Computed values

[hybrid DFT (HSE06)] Sc5 Si3 in I4/mcm, #140: density of states within about 0.4 eV of the Fermi level = 0.657 states/eV per atom
[MS1] O3 V1 Zn1(001) surface in P1̄, #2, 10.0 Å thick: computed band gap = 1.32 eV
[DFT (PBEsol)] Ti2TaAl9 in C2/m: lowest optical phonon at the zone centre (negative if imaginary) = 129.3 cm⁻¹
[r2SCAN+SOC] PdPtSb2 in P-3m1: computed band gap = 0.00 eV
[r2SCAN+D3(BJ)] TiAg2Al9 in P4/mmm, neutral Al vacancy (site 2 of 4), 48-atom cell: density of states within about 0.4 eV of the Fermi level = 0.397 states/eV per atom
[DFT (r2SCAN)] S8 Sn3 Ta1 in C2/m, #12: density of states within about 0.4 eV of the Fermi level = 0.171 states/eV per atom
[AM05+U] ringwoodite (magnesium orthosilicate), Au dopant on a Si site, 1 out of 8: net spin moment of the cell = 3 μB, largest spin moment on one atom = 1.064 μB
[hybrid DFT (HSE06)] Fe4 Si3 Ti1 in P4/mmm, #123, Sn dopant on a Si site (site 1 of 3), 1 out of 12: computed widest gap near the Fermi level = 1.101 eV, computed gap between filled and empty levels = 1.101 eV
[hybrid DFT (HSE06)] Ir1 O1 Y3(100) surface in Cmcm, #63, 3.7 Å thick (remark: doubtful: it includes the strain energy of another functional's geometry): surface energy = 0.81 J/m2
[DFT-LDA] CsLi2Sb in Pmmn, (100) surface, 4.8 Å film: ionization energy = 2.47 eV
[r2SCAN+SOC] B2 Pt5 in C2/c, #15: density of states within about 0.4 eV of the Fermi level = 0.371 states/eV per atom
[MS-B86bl] NaO in P63/mmc, neutral He interstitial, 32-atom cell, O-rich (remark: doubtful: it includes the strain energy of another functional's geometry): formation energy = 0.98 eV
[HSEsol] Al2 In3 P3 Sb2(010) surface in Cm, #8, 6.3 Å thick: computed band gap = 0.95 eV
[r2SCAN+SOC] In1 Y2 Zn2 in P4/mbm, #127: density of states within about 0.4 eV of the Fermi level = 0.665 states/eV per atom
[DFT (r2SCAN)] nickel aluminate in I4₁/amd, #141, H dopant on an O site, 1 out of 16 (remark: doubtful: the run may have ended in a false, metastable or unconverged electronic or spin state): substitution energy = 3.58 eV
[HSE06@PBE] Sn2PtS6 in C2/m, sheet, 2 layers: computed smallest direct gap = 2.545 eV
[r2SCAN+D3(BJ)] As2 S2 Se1 in P2₁/c, #14: computed band gap = 1.26 eV; vs experimental value: As2 S2 Se1 (amorphous): optical gap 1.79 eV (298 K, glass; edge at 15% transmission, 0.178 cm thick (absorption about 8 cm-1), optical transmission)
[hybrid DFT (HSE06)] La3 O3 Sn1 in C2/m, #12, Bi dopant on a Sn site, 1 out of 4: substitution energy = -0.99 eV
[AM05] Co3 Pd1(111) surface in Pm3̄m, #221, 8.3 Å thick (remark: doubtful: it includes the strain energy of another functional's geometry): surface energy = 2.33 J/m2
[MS-PBEl] Cu1 Ni4 Zr1 in F4̄3m, #216, neutral Zr on the Cu site, 24 atoms/cell: density of states within about 0.4 eV of the Fermi level = 0.651 states/eV per atom
[optB86b-vdW] CaMgGe in Pnma, (100) surface, 14.8 Å film (remark: doubtful: the gap is so narrow that the bands may be crossed or inverted): computed band gap = 0.04 eV
[r2SCAN+SOC] Ag2 Ba1 S2 Si1 Te2(100) surface in C2, #5, 14.2 Å thick (remark: doubtful: it includes the strain energy of another functional's geometry): surface energy = 0.22 J/m2
[DFT (PBEsol)] MgCd2ZnTeS3 in Cm: volume = 24.9 Å³/atom
[DFT (r2SCAN)] CsBr3 in Pnma: volume = 40.4 Å³/atom